Calculated properties

formula  system  functional  remark  bond dissociation energy at 0 K [eV]
gas-phase dissociation La(NH2)(NMe2)2 → La(NMe2)2 + NH2  -  PBE0-D3(BJ)//ωB97X-D3(BJ)  not checked against measurements  3.84
gas-phase dissociation Te(NEt2)(OH) → Te(OH) + NEt2  -  CCSD(T)//ωB97X-D3(BJ)  not checked against measurements  2.04
the gas-phase dissociation MoCl3(NMe2) → MoCl2(NMe2) + Cl  -  CCSD(T)//ωB97X-D3(BJ)  not checked against measurements  3.39
gas-phase dissociation Nb(SiMe3)F4 → Nb(SiMe3)F3 + F  -  PBE0-D3(BJ)//ωB97X-D3(BJ)  not checked against measurements  5.24
gas-phase dissociation LaCp2(SiH3) → LaCp2 + SiH3  -  r2SCAN-D4//ωB97X-D3(BJ)  not checked against measurements  2.37
gas-phase dissociation NiCl2(NHMe2) → NiCl2 + HNMe2  -  CCSD(T)//ωB97X-D3(BJ)  not checked against measurements  1.57
Nb(vinyl)F4(g) → NbF4(g) + C2H3(g)  -  CCSD(T)//ωB97X-D3(BJ)  not checked against measurements  2.77
the gas-phase dissociation Cu(nacnac)(SMe2) → Cu(SMe2) + nacnac  nacnac: N,N'-dimethyl-2,4-pentanediiminato  B2GP-PLYP-D3(BJ)//ωB97X-D3(BJ)  not checked against measurements; spin-contaminated  4.34
gas-phase dissociation MnCp(CO)(OH2) → MnCp(CO) + H2O  -  PBE0-D3(BJ)//ωB97X-D3(BJ)  not checked against measurements; a ground state's spin is unsure  0.24
gas-phase dissociation Co(MeCp)(chd) → Co(chd) + MeCp  chd: 1,3-cyclohexadiene  r2SCAN-D4//ωB97X-D3(BJ)  not checked against measurements; the double hybrid and the other functionals disagree; a ground state's spin is unsure  4.49
the gas-phase dissociation NbCl4(NHtBu) → NbCl3(NHtBu) + Cl  -  PBE0-D3(BJ)//ωB97X-D3(BJ)  not checked against measurements  2.94
gas-phase dissociation NiCp(OH) → NiCp + OH  -  CCSD(T)//ωB97X-D3(BJ)  not checked against measurements  4.11